When Si-site C complexed with H in the vicinity of the interface between SiO$_{2}$ and basal-plane 4H-SiC (0.8 Å deep in 4H-SiC, interface 1, Si-face (0001) 4H-SiC/SiO$_{2}$) is calculated with hybrid DFT (HSE06) (remark: one site in one model; the passivant doesn't stay bonded at the defect; its depth differs with its charge), the net spin magnetic moment in charge state +2 is 1 Bohr magnetons and the Hirshfeld spin moment of the C atom carrying the most spin, charge state +2 is 0.59 Bohr magnetons.